Calculated properties

Ti6InGa (Pm-3), (312) surface; DFT-PBEsol; surface formation energy 2.1 J/m2
Ir2Sn2Sb (P63/mmc), (10-11) surface; DFT-r2SCAN; surface formation energy 1.2 J/m2
thortveitite-type indium germanate(20-1) surface; r2SCAN+rVV10; surface formation energy 1.3 J/m2
AlNiEr(11-20) surface (P-62m, no. 189), spin-unpolarized; DFT-r2SCAN; surface formation energy 1.6 J/m2
BeBa2Sb2(210) surface (Ibam, no. 72); r2SCAN+rVV10; surface formation energy 0.6 J/m2
Be6BCl3F12 (R3m), (11-20) surface; DFT-r2SCAN (remark: perhaps lowered by a distortion); surface formation energy 0.6 J/m2
Pt2Sc(114) surface (I41/amd, no. 141); DFT-r2SCAN; surface formation energy 1.9 J/m2
BeCdS2(210) surface (Pna21, no. 33); r2SCAN+rVV10; surface formation energy 0.6 J/m2